Simulation summary

When the reaction Si-C + H2 → Si-H + H-C of one molecule with one Si-C bond in hydrogenated amorphous silicon carbonitride (a-SiCN:H, 39 at.% H, Si36N22C28H54 cell) (lowest value found among bonds of this type) is calculated with rev-vdW-DF2 on r2SCAN+rVV10 geometries (remark: barely checked against measurements; the glass is a bond-switching model; probably about 0.2 eV too low, to judge by coupled cluster on molecules), the transition state energy ETS (referenced to the free gas and pristine glass) is 1.82 eV.
When SiBr2 adsorbed on the Mo(110) surface is calculated with detailed balance with unit sticking on RPBE//rev-vdW-DF2 (remark: the same calculation in rev-vdW-DF2 missed its lab check on binding energies; some starts fell apart, so it may be short-lived), the log10 k_des(200 °C) in s⁻¹ is -7.9, the log10 k_des(300 °C) in s⁻¹ is -3.7 and the log10 k_des(400 °C) in s⁻¹ is -0.7.
We ran PBE0-D3(BJ)//ωB97X-D3(BJ) on gaseous MoH2 (name: molybdenum dihydride) (remark: not checked against measurements) and found that its ionization energy without geometry relaxation is 8.33 eV, its adiabatic ionization potential with rearrangement of the cation is 7.12 eV, its EA_vert is 0.32 eV, its adiabatic EA is 0.99 eV and its vertical electron detachment energy of the anion is 2.21 eV.
We ran transition-state theory on r2SCAN+rVV10 on the reaction O-H* + SiMe3(OMe) → O-SiMe3* + MeOH (SiMe3(OMe) = methoxytrimethylsilane) on amorphous SiO2 surface bearing 4.1 OH groups per nm² (A = 1.45 nm², P = 10 Pa) (remark: this method missed its lab check on sticking probabilities; one patch of a glass that a learned potential made; the slab has a lower form) and found that its base-10 logarithm of the per-site net rate in s⁻¹ at 150 °C, assuming no competing reactions is -8.7, its base-10 logarithm of the per-site net rate in s⁻¹ at 250 °C, assuming no competing reactions is -7.6, its base-10 logarithm of the per-site net rate in s⁻¹ at 350 °C, assuming no competing reactions is -6.7 and its base-10 logarithm of the per-site net rate in s⁻¹ at 450 °C, assuming no competing reactions is -6.1.
When an O atom (bonded to 1 H at 1.00 Å, 1 Zn at 1.87 Å and 1 In at 2.03 Å; bonded to the added H; 5.1 Å into the amorphous InGaZnO4 from the interface) at W on Ga's site with added H (charge +4; 5.9 Å into the amorphous InGaZnO4 from the interface) in a stack of amorphous InGaZnO4 capped with amorphous SiO2 (model no. 2) is calculated with PBEsol ΔSCF on HSE06 geometries (remark: atoms' shifts narrowly missed their lab check; one small model of the interface; includes a wider rearrangement of the stack), the O 1s core-level shift (CLS) referenced to the same atom in the defect-free cell is 1.84 eV, the initial-state part of the defect-induced O 1s BE shift (same atom, with vs. without the defect) is 1.14 eV and the O 1s chemical shift due to final-state effects, relative to the same atom in the defect-free system is 0.70 eV.
We ran ωB97M-V//ωB97X-D3(BJ) on gas-phase elimination of an atomic oxygen anion from CrO2Cl2⁻ to leave CrOCl2 (remark: not checked against measurements; unsure, as CCSD(T) disagrees; the double hybrid and the other functionals disagree) and found that its ΔE of dissociation at 0 K is 6.10 eV.
When CH3NH(a) → CH2NH(a) + H(a) on the Al-terminated (001) face of θ-CuAl2 is calculated with harmonic transition-state theory on RPBE//rev-vdW-DF2 (remark: the barrier may be too low, as DFT didn't follow the whole path), the log10 kf(200 °C) in s⁻¹ is -0.1, the log10 kf(300 °C) in s⁻¹ is 2.2, the log10 kf(400 °C) in s⁻¹ is 3.8 and the common logarithm of the rate constant of the back reaction in s⁻¹ per site, at 300 °C and unit coverages is 2.7.
When the bond scission of adsorbed Co(CO)2(NO) that gives Co(CO)2* and NO* on the Si-terminated (111) surface of CoSi2 is calculated with harmonic transition-state theory on optB88-vdW//rev-vdW-DF2 (remark: the same calculation in rev-vdW-DF2 missed its lab check on barriers; only an estimate, as no saddle converged; a reactant or product has no intact minimum), the common logarithm of the rate constant of the back reaction in s⁻¹ per site, at 300 °C and unit coverages is 4.6.
We ran rev-vdW-DF2 on *C2H2 → *CHC + *H on the Al/Rh-terminated RhAl(110) facet (remark: this method missed its lab check) and found that its Ea from the adsorbed reactant is 1.49 eV and its transition-state energy relative to the gas-phase reactant is -0.89 eV.
When a Ga atom (bonded to 5 O; 2.55 Å from the defect) at interstitial H (charge +1; as a hydroxyl; nearest metals Ga at 2.4 Å, In at 2.4 Å, Ga at 2.6 Å, Ga at 2.6 Å and In at 2.8 Å) in In-Ga-O in the amorphous phase (In:Ga at. ratio 2:1) is calculated with HSE06 on r2SCAN geometries (remark: such values missed their lab check; a learned potential made the glass; includes a lasting rearrangement of the glass), the ⁷¹Ga C_Q is -25.1 MHz.
We ran RPBE on an ordered alloy with bismuth at a site fraction x = 1/16 on the silicon sublattice of Si (silicon) (space group Fd-3m) (electrically neutral F-43m cell of Si15Bi, shear loading along [11-2] on (111), fully relaxed apart from the imposed shear) (remark: not checked against measurements; another distortion may set in much earlier; earlier instabilities weren't tested) and found that its theoretical strength in shear τth (first local maximum of the Cauchy stress) is 6.10 GPa, its engineering shear strain γ at the ideal shear strength is 35 % and its relative change in theoretical shear strength compared with the undoped material is -21.9 %.
We ran a collision-limit estimate on PBE0-D3(BJ) on the gas-phase reaction Ni(CO)3(thf) → Ni(CO)2(thf) + CO (thf: tetrahydrofuran) (remark: not checked against measurements) and found that its upper-limit estimate of log10(k∞ / s⁻¹) at T = 200 °C is 5.7, its upper-limit estimate of log10(k∞ / s⁻¹) at T = 300 °C is 7.8 and its upper-limit estimate of log10(k∞ / s⁻¹) at T = 400 °C is 9.3.